First-principles data

Q: What does TPSS give for TaVSe5 (I4mm) (external pressure of 6 GPa)?
A: The DOS within ~0.2 eV of EF is 0.562 states/eV per atom and the highest spin moment of any atom is 0.000 μ_B.

Task: estimate the DFT-PBE result for Ag2In2Sn (Cm) (biaxially strained by +2% in the (100) plane) (remark: doubtful: the k-mesh, or the interpolation on it, may be too coarse).
Answer: DOS within ~0.2 eV of EF 0.402 states/eV per atom

Task: estimate the DFT (LDA) result for cubic Laves phase lanthanum dialuminide (Fd-3m) (external pressure of 3 GPa).
Answer: DOS within ~0.2 eV of EF 0.614 states/eV per atom

Q: What does DFT-PBEsol give for FeMnCdPb (P4mm)?
A: The DOS within ~0.2 eV of EF is 0.877 states/eV per atom, the mean Fermi speed is 2.772 10⁵ m/s, the spin polarization ratio near the Fermi energy is -61.47 % and the highest spin moment of any atom is 3.509 μ_B.

Task: estimate the DFT-PBE result for WC-type tantalum monoarsenide (biaxially strained by +3% in the (0001) plane).
Answer: DOS within ~0.2 eV of EF 0.176 states/eV per atom, mean Fermi speed 3.649 10⁵ m/s, strain energy 21.82 meV atom⁻¹ and mean in-plane stress σ∥ (positive = tensile) 6.437 GPa

Q: What does TPSS give for FePd (P63/mmc)?
A: The DOS within ~0.2 eV of EF is 0.773 states/eV per atom, the mean Fermi speed is 3.768 10⁵ m/s, the spin polarization ratio near the Fermi energy is -64.31 % and the highest spin moment of any atom is 2.889 μ_B.
When FePd (CuAuI type, P4/mmm) is measured, the ordered moment is 2.85 μB (for Fe).

Q: What does DFT-r2SCAN give for SiSn (Pm-3m)?
A: The DOS within ~0.2 eV of EF is 0.524 states/eV per atom and the mean Fermi speed is 14.44 10⁵ m/s.

Q: What does DFT (LDA) give for a two-dimensional structure of molybdenum(IV) telluride (uniaxial strain of +1% in the sheet plane, transverse to the shortest primitive vector) (remark: doubtful)?
A: The DOS within ~0.2 eV of EF is 0.233 states/eV per atom.

Q: What does DFT (LDA) give for ZrTiN (Cmmm) (-2% uniaxial strain along [010])?
A: The DOS within ~0.2 eV of EF is 0.541 states/eV per atom.

Task: estimate the vdW-DF-cx result for CaNS3 (R-3).
Answer: DOS within ~0.2 eV of EF 0.146 states/eV per atom

Q: What does rSCAN give for HfTi3Si3Ge (Pm) (+3.6% biaxial strain in (010), no Poisson relaxation)?
A: The DOS within ~0.2 eV of EF is 0.319 states/eV per atom, the strain energy is 39.73 meV atom⁻¹ and the mean in-plane stress σ∥ (positive = tensile) is 10.54 GPa.

Q: What does DFT (LDA) give for CuSn3O4 (P4mm) (+1.6% biaxial strain in (001), no Poisson relaxation)?
A: The DOS within ~0.2 eV of EF is 0.236 states/eV per atom.

Task: estimate the DFT-PBE result for AlCu (Pm-3m).
Answer: DOS within ~0.2 eV of EF 0.339 states/eV per atom, mean Fermi speed 9.041 10⁵ m/s and relative total energy (P-1 phase taken as zero) 68.91 meV atom⁻¹

Q: What does rSCAN give for Pt3Cd3Ge2 (Pmm2) (remark: doubtful)?
A: The DOS within ~0.2 eV of EF is 0.279 states/eV per atom.

Task: estimate the DFT-r2SCAN result for TaNbS8 (P422) (shear strain of +3.6% between the [100] and [001] directions).
Answer: DOS within ~0.2 eV of EF 0.236 states/eV per atom, strain energy 3.347 meV atom⁻¹ and σ_shear 1.586 GPa

Q: What does DFT-r2SCAN give for TaSi3C4 (P3m1)?
A: The DOS within ~0.2 eV of EF is 0.292 states/eV per atom.

Task: estimate the LAK result for PdAuBi8 (C222) (uniaxial [010] strain of -2.25%).
Answer: DOS within ~0.2 eV of EF 0.558 states/eV per atom

Q: What does DFT-PBE give for HfTi2VN4 (P2/m) (in the unit cell of HfTi2NbN4)?
A: The DOS within ~0.2 eV of EF is 0.439 states/eV per atom, the spin polarization ratio near the Fermi energy is -5.57 % and the highest spin moment of any atom is 1.308 μ_B.

Q: What does vdW-DF give for CdSnSSe (Amm2) (external pressure of 6 GPa)?
A: The DOS within ~0.2 eV of EF is 0.173 states/eV per atom and the mean Fermi speed is 4.240 10⁵ m/s.

Task: estimate the rSCAN result for face-centered cubic elemental thallium.
Answer: DOS within ~0.2 eV of EF 0.512 states/eV per atom and mean Fermi speed 12.23 10⁵ m/s

Task: estimate the RPBE result for TiWC (P3m1).
Answer: DOS within ~0.2 eV of EF 0.315 states/eV per atom and mean Fermi speed 2.132 10⁵ m/s

Task: estimate the rev-vdW-DF2 result for HfZrNbN3 (Imm2) (biaxially strained by -0.8% in the (001) plane).
Answer: DOS within ~0.2 eV of EF 0.298 states/eV per atom, strain energy 2.299 meV atom⁻¹ and mean in-plane stress σ∥ (positive = tensile) -4.319 GPa

Q: What does rSCAN give for Pd2Ni2GeSi3 (Pm) (biaxially strained by +3% in the (001) plane)?
A: The DOS within ~0.2 eV of EF is 0.247 states/eV per atom.

Q: What does PW91 give for PdCoO2 delafossite (uniaxial [11-20] strain of -1.5%) (remark: doubtful)?
A: The DOS within ~0.2 eV of EF is 0.184 states/eV per atom.